DFT results

With mBEEF, we obtain for RhCo$_3$Ni$_2$Ga$_6$ [I4/mmm, No. 139] (in the unit cell of RhCo$_3$Ni$_2$Al$_6$) (remark: doubtful) a maximum spin magnetic moment on a single atom of 1.164 μB.

With DFT (LDA), we obtain for KNaMnH$_6$ [I-4m2, No. 119] a maximum spin magnetic moment on a single atom of 2.978 μB.

With SCAN, we obtain for Zr$_2$TiVS$_8$ [P-3m1, No. 164] (at a pressure of 1 GPa) a maximum spin magnetic moment on a single atom of 1.248 μB.

Calculations on AlTiO3 [R-3] (+0.5% (0001) biaxial strain) with hybrid DFT (HSE06) yield a maximum spin magnetic moment on a single atom of 0.861 μB.

Calculations on KNaMnCl$_6$ [C2, No. 5] (120° magnetic spiral) with PBEsol+U yield a maximum spin magnetic moment on a single atom of 3.387 μB.

Calculations on Ce$_2$Cu$_2$O$_2$TeS [Imma, No. 74] with SOGGA yield a maximum spin magnetic moment on a single atom of 0.881 μB.

With DFT (LDA), we obtain for BaMnSb$_2$O$_8$ [C2/m, No. 12] (↑↑↓ spin order) a maximum spin magnetic moment on a single atom of 2.548 μB and an energy relative to the solution from a ferromagnetic initial guess of -18.38 meV per Mn atom.

With hybrid DFT (HSE06), we obtain for BaTaCoO$_6$ [P312, No. 149] a maximum spin magnetic moment on a single atom of 1.797 μB.

With hybrid DFT (HSE06), we obtain for LuCoGaO$_4$ [Cm, No. 8] a maximum spin magnetic moment on a single atom of 2.619 μB.

Calculations on La$_3$FeO$_6$ [Cmc2$_1$, No. 36] (ferromagnetic) with hybrid DFT (HSE06) yield a maximum spin magnetic moment on a single atom of 3.706 μB.

Calculations on Sr$_2$UCu$_2$S$_5$ [C2/m, No. 12] (ε_[001] = +2%, uniaxial) with DFT (r2SCAN) yield a maximum spin magnetic moment on a single atom of 2.088 μB.

With HSE12, we obtain for VW$_3$Se$_5$Te$_3$ [P3m1, No. 156] a maximum spin magnetic moment on a single atom of 1.869 μB.

Calculations on NiCO$_5$ [P1, No. 1] (90° magnetic spiral) with r2SCAN+rVV10 yield a maximum spin magnetic moment on a single atom of 1.482 μB and an energy relative to the FM-initialized state of 0.204 meV per Ni atom.

Calculations on LuVNO [P4/mmm] (+4.5% biaxial strain in the (001) plane, other dimensions held) with hybrid DFT (HSE06) yield a maximum spin magnetic moment on a single atom of 2.541 μB, an elastic strain energy of 60.30 meV per atom and an average in-plane normal stress (+ tensile, − compressive) of 15.76 GPa.

Calculations on Rb2Li2RhO4 [C2/m] (on the lattice of K2Li2RhO4) with hybrid DFT (HSE06) yield a maximum spin magnetic moment on a single atom of 0.615 μB.

Calculations on CuCoP$_2$O$_7$ [C2, No. 5] (at a pressure of 16 GPa) with hybrid DFT (HSE06) yield a maximum spin magnetic moment on a single atom of 2.708 μB.

With DFT (PBEsol), we obtain for Tl2FeSe2 [Ibam] (on the lattice of K2FeSe2) a maximum spin magnetic moment on a single atom of 3.174 μB.

With hybrid DFT (HSE06), we obtain for Cu2CoI4 [Fmm2] (+0.75% biaxial strain in the (001) plane) a maximum spin magnetic moment on a single atom of 2.562 μB and a median of the optical transition energies of 7.778 eV.

With DFT (LDA), we obtain for cubic perovskite cesium manganese trichloride ((001) biaxial strain, ε = +1.5%) a maximum spin magnetic moment on a single atom of 4.425 μB.

Calculations on IrCr$_2$SbO$_8$ [Cmmm, No. 65] (in the unit cell of IrCr$_2$BiO$_8$) with hybrid DFT (HSE06) (remark: doubtful) yield a maximum spin magnetic moment on a single atom of 2.835 μB.

With DFT (PBEsol), we obtain for PbMoF$_6$ [P312, No. 149] (ε_[0001] = -1.5%, uniaxial) a maximum spin magnetic moment on a single atom of 1.648 μB, an elastic strain energy of 0.211 meV per atom and a σ$_{uniaxial}$ (tensile > 0) of -0.435 GPa.

With DFT (r2SCAN), we obtain for Sc$_2$MnZrO$_6$ [R3, No. 146] (in the unit cell of Sc$_2$MnTiO$_6$) a maximum spin magnetic moment on a single atom of 4.467 μB.

With hybrid DFT (HSE06), we obtain for VInO3 [P63/mmc] (on the lattice of VGaO3) a maximum spin magnetic moment on a single atom of 1.882 μB.

With DFT (r2SCAN), we obtain for Cs$_2$Rh$_2$NiS$_4$ [Cmcm, No. 63] a maximum spin magnetic moment on a single atom of 0.752 μB and an energy per atom referenced to the Fmmm atomic arrangement of -9.114 meV per atom.